crystal; symmetry; case; functional; remark; result
TaNbZn4Tl2; P4/mmm; -; DFT-r2SCAN; -; mean density of states in a window of roughly ±0.4 eV centred on EF 0.265 states/eV per atom
Ni5Pt7; Pmm2; -; rev-vdW-DF2; -; "mean density of states in a window of roughly ±0.4 eV centred on EF 1.470 states/eV per atom; spin polarization around the Fermi energy -35.98 %; largest on-site spin moment 0.749 μ_B"
W3NbS6Te2; Imm2; -; r2SCAN+D3(BJ); -; mean density of states in a window of roughly ±0.4 eV centred on EF 0.313 states/eV per atom
ordered MoReS2.5Te1.5; P3m1; -; DFT-r2SCAN; -; mean density of states in a window of roughly ±0.4 eV centred on EF 0.411 states/eV per atom
Ni2NpGe2; P4/mmm; +1% uniaxial strain parallel to [001]; DFT-r2SCAN; -; "mean density of states in a window of roughly ±0.4 eV centred on EF 1.101 states/eV per atom; spin polarization around the Fermi energy -3.24 %; largest on-site spin moment 3.603 μ_B; strain energy per atom 0.639 meV atom⁻¹; stress along the uniaxial loading direction (positive for tension) 0.959 GPa"
Zn5Au; P21/m; ε_biax = -2.25% in the (010) plane; DFT-r2SCAN; -; "mean density of states in a window of roughly ±0.4 eV centred on EF 0.244 states/eV per atom; strain energy per atom 6.446 meV atom⁻¹; mean in-plane normal stress in the tension-positive convention -2.376 GPa"
Pd4Zr2HfAs4; Pm; +2.25% uniaxial strain parallel to [001]; BLYP; doubtful: the average over energy may be far from the value at the Fermi level itself, and can even change the other way; mean density of states in a window of roughly ±0.4 eV centred on EF 0.244 states/eV per atom
ZrTeSe; P1; P1 ordering, 54% unlike pairs; vdW-DF3-opt1; -; mean density of states in a window of roughly ±0.4 eV centred on EF 0.354 states/eV per atom
TaNbCo4; P-3m1; -; DFT-HSE06; -; "mean density of states in a window of roughly ±0.4 eV centred on EF 0.431 states/eV per atom; spin polarization around the Fermi energy 9.12 %; largest on-site spin moment 2.203 μ_B"
InAu2Fe; Pmmm; -; DFT-PBEsol; -; "mean density of states in a window of roughly ±0.4 eV centred on EF 0.721 states/eV per atom; largest on-site spin moment 2.598 μ_B; magnetocrystalline anisotropy energy density (positive for an easy axis) 2.097 MJ/m³; orbital magnetic moment of the most magnetic element 0.061 μ_B; polycrystalline shear modulus in the Voigt-Reuss-Hill approximation 38.89 GPa; VRH Young's modulus 106.8 GPa"
RuTiZrBa3O9; Amm2; -; DFT-PBEsol; -; "mean density of states in a window of roughly ±0.4 eV centred on EF 0.229 states/eV per atom; spin polarization around the Fermi energy -13.62 %; largest on-site spin moment 0.965 μ_B"
CrW4NbTiTa; Cm; -; AM05; -; mean density of states in a window of roughly ±0.4 eV centred on EF 0.884 states/eV per atom